Calculated properties

r²SCAN+rVV10 predicts that Fe2Cu4SeS3 in Cm, #8 has a calculated band gap of 0.00 eV.

r2SCAN gives lanthanum zirconium cobalt germanide (LaZrCo2Ge2) in P-3m1, #164 a density of states within about 0.2 eV of the Fermi level of 0.604 states/eV per atom.

PET-MAD-S 1.6 (machine-learned potential) gives Ti3NbC2N2 in R-3m (at 3 GPa) a volume of 10.1 Å³ per atom.

LDA predicts that As10Te3 in R-3m (at 3 GPa) has a calculated band gap of 0.00 eV.

SevenNet-0 (machine-learned potential) predicts that the Nb-Co-Pb compound NbCoPb in P-62m, #189 has a lowest optical phonon at the zone centre (negative if imaginary) of -73.62 cm⁻¹.

HSE12 predicts that the Pt-Ga-Sn compound Pt2Ga2Sn in P-3m1, #164 (remark: without LO-TO splitting) has a highest zone-center phonon of 224 cm⁻¹.

r2SCAN gives Ca7Bi3O2 in I4/mmm (+1.6% biaxial strain in the (001) plane) a volume of 25.4 Å³ per atom.

G0W0+BSE gives Ba2BiTaO6 in C2/m (+1.5% uniaxial strain along [001]) a reflectance at 589 nm of 16.89 % and a refractive index at 589 nm of 2.396.

r2SCAN predicts that La3NOS2 in C2/m, #12 has a volume of 23.1 Å³ per atom.

When unstrained In2O3 (Ia-3) is measured, the electron mass is 0.3 m_e (crystalline). PBEsol predicts that corundum-type In2O3 in R-3c, #167 (sheared by +0.75% between the [0001] and [1-100] axes) (remark: doubtful: the differences between the cells may be largely numerical noise or rounding) has an electron effective mass of 0.15 electron masses.

rev-vdW-DF2 predicts that Ga6Al2Se5S3 in P3m1, #156 has a calculated smallest direct gap of 1.194 eV.

r2SCAN gives scandium bismuth nitride (Sc3BiN2) in P6_3/mmc, #194 a volume of 15.5 Å³ per atom.